DFT results

bare Pt(111) surface, reaction HfCp2Me2 → Hf(C5H5)2Me* + Me* (HfCp2Me2 = bis(cyclopentadienyl)dimethylhafnium), lateral cell area: 1.07 nm²; RPBE//r2SCAN+rVV10 (remark: not checked against measurements; its electronic state is in doubt); E(adsorbed products) − E(separated reactants): -0.05 eV
Cu(100) with 1.0 Cl per nm² on its terrace, etch step *CuCl + *Cl → CuCl2(g) (the Cu is an adatom, and takes Cl from the terrace), 1.01 nm² cell; RPBE//r2SCAN+rVV10 (remark: not checked against measurements; the open-shell product is less sure); ΔE to the separated products: 2.06 eV; energy to desorb the gaseous product: 2.21 eV
reaction cyclo[C(C(C)2)CHCHC(CH2)CHCH]* → cyclo[C(CC)CHCHC(CH2)CHCH]* + C* on Ru(0001); r2SCAN+rVV10//rev-vdW-DF2 (remark: not checked against measurements); reaction energy relative to isolated adsorbed species, without coadsorbate interactions: -0.12 eV
the reaction Ir(acac)* → Ir(CH3C(O)CHC(CH2)O)* + H* on Si-terminated IrSi(011) (axes b < a < c), acac: acetylacetonate; r2SCAN+rVV10//rev-vdW-DF2 (remark: this method puts whole depositions too far uphill); reaction energy relative to isolated adsorbed species, without coadsorbate interactions: -0.29 eV